Simulation summary

1. oxygen grain-boundary diffusion along the CSL Σ5 (210)[001] symmetric tilt boundary in face-centred cubic gold: r2SCAN (remark: this method missed its lab check) ΔE$_{seg}$ (reference: most stable solute site in bulk Au, negative = segregation favored) -0.54 eV
2. CCCHCHO* dissociation to CHCHCC* + O* at the (100) surface of iridium: rev-vdW-DF2 d(C–O) at the transition state for the bond being cleaved 2.23 angstrom, absolute value of the transition-state imaginary frequency, frozen slab 191 cm^-1, q$_{ads}$(TS), net Bader charge -1.16 e, E$_{ZPE}$(TS) − E$_{ZPE}$(IS) -0.05 eV
3. V_O near the Al$_{2}$O$_{3}$/Al$_{0.25}$Ga$_{0.75}$N(0001) interface, 2.9 Å into the amorphous Al2O3 from interface 2, the N face, (000-1), of Al0.25Ga0.75N against Al2O3, total charge +1, reaction: H in the O vacancy → the vacancy + H on a nearby anion: r²SCAN + harmonic transition-state theory (remark: one path at one site in one model; only H's modes are counted; no tunnelling; not checked against measurements) hydrogen/deuterium rate ratio of the forward reaction at 125 °C 2.1, hydrogen/deuterium rate ratio of the forward reaction at 400 °C 1.7, k$_{r}$,H/k$_{r}$,D at 125 °C 3.8, k$_{r}$,H/k$_{r}$,D at 400 °C 2.4
4. GaAs (110) surface, bare before adsorption, with 11.8 × 10¹⁴ H atoms/cm² adsorbed, reaction H(g) → H(surface), periodic surface cell, 1.35 nm² in area: rev-vdW-DF2//r²SCAN+rVV10 (remark: r2SCAN+rVV10 missed its lab check on metals; a rebuilt layer, which a real surface needn't reach) mean ΔE$_{rxn}$ from zero up to this coverage -2.39 eV
5. reaction ZrCpCl3* + SiCl3* → ZrCpCl2* + SiCl4* on Si-terminated ZrSi2(021) (axes c < a < b): RPBE//rev-vdW-DF2 (remark: this method puts whole depositions too far uphill) reaction energy with each species adsorbed separately 0.25 eV
6. Ir_i diffusion along the Σ3 (112)[1-10] symmetric tilt boundary in IrAl (CsCl type): RPBE (remark: not checked against measurements) migration barrier in the easiest direction minus the bulk's, plus the segregation energy -1.65 eV
7. alpha-Al$_{2}$O$_{3}$, complex of Y incorporated on the Al sublattice and a H interstitial defect, charge +1, atom: O with 1 H at 0.99 Å, 3 Al at 1.93 to 2.19 Å and 1 Y at 2.40 Å, 1.0 Å from the defect: PBEsol ΔSCF on r²SCAN geometries (remark: such values missed their lab check) ΔBE(O 1s) vs. defect-free bulk 2.20 eV
8. GeTe [R3m], polar rhombohedral phase, tension in the [2-1-13] direction, other stresses zero: r2SCAN true tensile stress σ at ε = 1% 0.27 GPa, true tensile stress σ at ε = 2.5% 0.61 GPa, true tensile stress σ at ε = 5% 0.98 GPa, true tensile stress σ at ε = 7.5% 1.22 GPa, true tensile stress σ at ε = 8.8% 1.28 GPa, true tensile stress σ at ε = 9.4% 1.30 GPa
9. bare Cu(111) surface, reaction Cl* + SiH3* → SiH3Cl (ligand's removal by a reducing agent's fragment; following SiH3Cl → SiH3* + Cl*; the grafted Si is bonded to three Cu of the surface), slab model with a 0.88 nm² lateral cell: transition-state theory on rev-vdW-DF2//r²SCAN+rVV10 (remark: not checked against measurements; a lower path may exist) log10(k/s⁻¹) at 100 °C 0.1, log10(k/s⁻¹) at 200 °C 2.6, log10(k/s⁻¹) at 300 °C 4.2, log10(k/s⁻¹) at 400 °C 5.4
10. HfZrO$_{4}$ [Pc], complex of W incorporated on the Hf sublattice and a missing O atom, polar orthorhombic phase, Hf and Zr in alternate (001) planes, charge -2, on the O site with 2 Zr at 2.04 to 2.16 Å and 1 Hf at 2.13 Å, atom: W with 5 O at 2.04 to 2.36 Å and 1 Zr at 2.70 Å, part of the defect: r²SCAN ΔSCF (remark: such values missed their lab check, which had only other elements) ΔE$_{B}$(W 4f) relative to W_Hf (q = +2) -5.38 eV, initial-state contribution to the W 4f core-level shift relative to substitutional W on the Hf site in charge state +2 -4.88 eV, final-state relaxation contribution to the W 4f BE shift (reference: W on the Hf sublattice at charge +2) -0.50 eV
11. Pca2_1 Hf$_{0.5}$Zr$_{0.5}$O$_{2}$:(Al,Gd) with 3.12% Al and 3.12% Gd on the cation sublattice and 1.56% charge-compensating V_O on the O sublattice, stress-free, one Hf$_{15}$Zr$_{15}$AlGdO$_{63}$ SQS, monodomain, 1 = long axis, 3 = polarization direction with fluorite as the nonpolar reference: r2SCAN (remark: not checked against measurements) C$_{11}$ 324 GPa, C$_{22}$ 385 GPa, C$_{33}$ 386 GPa, C$_{23}$ 128 GPa, C$_{13}$ 97 GPa, C$_{12}$ 128 GPa
12. MgCp2 adsorbed on α-cristobalite SiO2(101) with 4.9 F per nm², not dissociated, surface concentration 0.61E14 cm-2: r²SCAN+rVV10 closest nonbonded contact between adsorbate H and surface Si 2.96 angstrom, largest change in Mg-C bond length on adsorption 0.025 angstrom
13. Ta(CH$_{3}$)$_{3}$Cl–Cl bond-breaking step Ta(CH$_{3}$)$_{3}$Cl$_{2}$* → Ta(CH$_{3}$)$_{3}$Cl* + Cl* on Si-terminated TaSi$_{2}$(10-12) with 6.5 CH$_{3}$ nm⁻² preadsorbed, slab area 1.53 × 10⁻¹⁴ cm² per cell: r²SCAN+rVV10//rev-vdW-DF2 (remark: the same calculation in rev-vdW-DF2 missed its lab check on clean surfaces' barriers; the surface itself rearranges; the saddle has no imaginary mode on a rigid slab; the layer rearranges into a higher form than its reference, and a lower one may exist) forward activation barrier from the adsorbed reactant 1.95 eV
14. vacuum-separated HfO$_{2}$ (011) slab containing 8 cation planes and constructed from the non-centrosymmetric orthorhombic structure (space group Pca2_1), polar direction c, 3 O → 2 N exchanges at a density of 1 per 37 Å² on each side: PBEsol on r²SCAN+rVV10 geometries (remark: not checked against measurements) E$_{vac}$ at the face with positive polarisation charge referenced to E$_{vac}$ at the face with negative polarisation charge -0.62 eV
15. aqueous oxidation of the Si-H bond of SiH2(CH3)-H (a cluster model of hydrogen-rich SiC or SiCO) by HO2⁻, extra explicit H2O: 3, etchant: 1 mol/L, reaction type: multistep oxidation: ωB97M-V/C-PCM//B3LYP-D4 (remark: this method missed its lab check) G(reactant complex) − G(separated reactants) at 25 °C 27.4 kJ mol⁻¹, activation free energy from the separated reactants to the first transition state (Si–O bond formation) at 25 °C 35.2 kJ mol⁻¹, G$_{rel}$ of the intermediate (adduct, 25 °C, separated reactants as reference) 25.4 kJ mol⁻¹, Gibbs energy at 25 °C of the second activated complex (formation of H–O, scission of Si–H and O–O, transfer of hydrogen) taking the separated reactants as zero 81.1 kJ mol⁻¹, free energy of the product complex with respect to the isolated reactants at 25 °C -427.1 kJ mol⁻¹
16. Sn–O bond cleavage in SnF$_{3}$-OSn(OH)$_{3}$ (a cluster model of SnO$_{2}$) by HF$_{2}$⁻ in aqueous solution, with 3 extra explicit water molecules and 1 M etchant, route where the new group first attaches to the metal: PBE0-D3(BJ)/SMD//B3LYP-D4 (remark: this method missed its lab check; includes the metal's uptake of water; the metal may hold too few waters; forms with a further bridge, which can be much lower, were left out) free energy of the product complex with respect to the isolated reactants at 25 °C -179.6 kJ mol⁻¹
17. anatase (TiO$_{2}$), N incorporated on the O sublattice, total magnetization (μB): 1 for q = +6, 0 for q = +5, metastable minimum for q = +5: r2SCAN (remark: it has rearranged away from the named sites; one charge is never the lowest (negative U); an unsure charge correction; from an extrapolated curve; such barriers missed their lab check, and real ones can be far lower) Marcus barrier for electron capture in charge state +6 0.00 eV
18. Ta$_{4}$N$_{3}$ [I4/mmm], Na interstitial defect, ordered-vacancy NaCl-type structure: PBEsol on r²SCAN geometries (remark: not checked against measurements) solution energy of Na relative to bulk Na 8.68 eV
19. reactant complex of the gas-phase protolysis Nb((CH3)3CN)(N(CH3)2)3 + (CH3)3CNH2 → Nb((CH3)3CNH)((CH3)3CN)(N(CH3)2)2 + HN(CH3)2, S = 0: ωB97X-D3(BJ) d(Nb–N) for the bond broken by the reaction 2.03 angstrom, Mayer bond order of the Nb–N bond broken in the reaction 0.80, d(H–N) for the bond broken by the reaction 1.02 angstrom, Mayer bond order of the H–N bond broken in the reaction 0.93, Nb-N bond distance (bond that forms during the reaction) 2.45 angstrom, Mayer bond order for the niobium–nitrogen bond established in the course of the reaction 0.30
20. capacitor stack at 0 V (film: wurtzite ZnO (0001), both electrodes: Mo-terminated MoN (0001)), 8 cation planes thick, NiAs-type MoN strained to fit the film, single domain, at the interface that the polarization points toward: r²SCAN+rVV10 (remark: not checked against measurements; an interface reacted; the film reconstructed here) number of contacts per unit area between film O and electrode Mo atoms 11.1 per nm², d$_{min}$(O_film–Mo_electrode) 2.15 angstrom, mean contact distance between the film's oxygen and the electrode's molybdenum atoms 2.15 angstrom, number of contacts per unit area between film Zn and electrode Mo atoms 33.3 per nm², d$_{min}$(Zn_film–Mo_electrode) 2.75 angstrom, mean contact distance between the film's zinc and the electrode's molybdenum atoms 2.78 angstrom
21. non-crystalline Ga-Zn oxide of metal composition Ga:Zn = 5:1, O atom (bonded to 2 Ga and 1 Zn; 3.14 Å from the defect) at an O vacancy holding one H (charge +1; as H on metal; the missing O was bonded to 3 Ga; nearest metals Ga at 1.8 Å, Ga at 1.8 Å, Ga at 2.0 Å, Zn at 2.9 Å and Ga at 3.0 Å): LAK on r²SCAN geometries (remark: such values missed their lab check; a learned potential made the glass) oxygen-17 quadrupolar coupling C_Q 5.34 MHz
22. [Cu(NH$_{2}$OH)$_{3}$(H$_{2}$O)$_{3}$]²⁺(aq), octahedral, doublet, ligand bound by 1 O on N and 2 amine N, protonated at O on N ×2 and amine N; ligand, in any protonation state: hydroxylamine: ωB97M-V/SMD//B3LYP-D4 with 12 explicit outer waters Σq_IAO(outer H2O) 0.31 e
23. interstitial H near the interface of pseudomorphic Ge on Si(001), d = 5.8 Å into Ge from interface 1, 2-fold Ge coordination for q = +1, 1-fold for q = -1: HSE06 (remark: one site in one model) net spin magnetic moment in charge state +1 0.00 μB, closest-neighbor bond length of the H atom, to Ge, charge state +1 1.635 angstrom, Q(H) from IAO analysis, charge state +1 -0.10 e
24. 4H-SiC, complex of Cl incorporated on the C sublattice and vanadium incorporated on the Si sublattice, 4H polytype, charge -1, spin 3/2, on the hexagonal site of C and the hexagonal site of Si, about Cs symmetry, nucleus: C with 4 Si at 1.87 to 1.90 Å, 3.3 Å from the atom with the most spin, mean of 2 alike: r²SCAN on HSE06 geometries integrated spin magnetization in the atom's Voronoi volume 0.030 electrons
25. AlN, complex of Be incorporated on the Al sublattice and Si incorporated on the Al sublattice, most stable configuration of each charge state: HSE06 (remark: its two charges lie on unlike sites or axes; not checked against measurements) E(1+/0) - E$_{VBM}$ 0.45 eV, dε(+1/0)/dP, referenced to the VBM -17 meV/GPa, pressure derivative of the (+1/0) level depth below the conduction-band minimum 61 meV/GPa
26. InGaZnO$_{4}$ [P2/m], complex of Mg incorporated on the Zn sublattice and N incorporated on the O sublattice, no cation disorder, O site with first shell of 2 Ga + 2 Zn at mean distance 2.03 Å, net spin moment 1 μB in charge state 0 and 0 μB in charge state -1: r²SCAN + one-dimensional multiphonon theory with HSE06 coupling (remark: the pair isn't bound at some charges; from an extrapolated curve; other routes probably dominate; near or past the s-wave limit, so it only shows fast capture; depends on where the coupling is taken; such values missed their lab check badly, and real capture can be far faster) direct NMP hole capture cross section, 300 K, charge state -1 5.1e-13 cm²
27. the reaction CuI* → Cu* + I* on Al-terminated θ-CuAl2(001) precovered with 15.7 Al per nm², 1.46 nm² cell: RPBE//rev-vdW-DF2 (remark: this method puts whole depositions too far uphill; the surface itself rearranges; it may split as it lands; an adsorbed state may be short-lived) reaction energy with each species adsorbed separately -0.17 eV
28. amorphous Ru$_{50}$Zr$_{50}$ with one Ru atom replaced by Sb, arithmetic mean over sites: RPBE on r²SCAN geometries (remark: not checked against measurements; a learned potential made the glass; some hops differ from the host atom's; sites were chosen for an easy hop of the host's atom) vacancy binding energy, E$_{b}$, with a neighbouring Ru vacancy (positive if attractive) 0.17 eV
29. IrSi [Pnma], solute La atoms, chemical potentials bounded by the elemental phases or spontaneous vacancy formation, competing compounds not considered: r2SCAN (remark: this method missed its lab check; may not be converged with the cell's size; this route is in doubt) equilibrium E$_{a}$ for Si-vacancy-assisted diffusion from the ground-state site, Ir-rich 1.67 eV, equilibrium activation energy for diffusion by the Si vacancy mechanism, relative to its most stable site (Si-rich limit) 4.85 eV
30. ScAl [Pm-3m], vacancy-mediated migration of Pd, substitutional on the Sc site, paired with a Sc vacancy, chemical potentials limited by the elemental phases or spontaneous vacancy formation, competing compounds neglected: optB86b-vdW on r²SCAN geometries (remark: the same calculation in r2SCAN missed its lab check; the whole cell distorts, so it may depend on the cell's size; may not be converged with the cell's size; an upper bound; diffusion in real samples may be far faster) activation energy of diffusion with equilibrium vacancies, Sc-rich 2.60 eV, activation energy of diffusion with equilibrium vacancies, Al-rich 1.65 eV
31. body-centered tetragonal NbO$_{2}$ [I4$_{1}$/a], C incorporated on the O sublattice, Wyckoff position 16f, coordinated by 3 Nb at 2.04 Å on average, all Δμ = 0: rev-vdW-DF2 with HSE06 band edges (remark: a lower state may be missing; not checked against measurements) formation energy with the Fermi level at midgap 5.65 eV, equilibrium charge state for a mid-gap Fermi level 0.00 e
32. reactant complex of the gas-phase protolysis Ta((CH3)3CN)(N(CH3)2)3 + (CH3)3CNH2 → Ta((CH3)3CNH)((CH3)3CN)(N(CH3)2)2 + HN(CH3)2, S = 0: PBE0-D3(BJ)//ωB97X-D3(BJ) (remark: not checked against measurements) enthalpy relative to the separated reactants at 298 K -36.2 kJ mol⁻¹